First-principles data

At the DFT-PBE level, V9Pt (P4/mmm) shows a crystallographic density Dx of 7.96 g/cm3, a signed distance to the hull of all other phases (positive above) of 67 meV atom⁻¹, a cohesive energy of the solid of 5.53 eV/atom and a DOS at EF of 1.30 per eV per atom.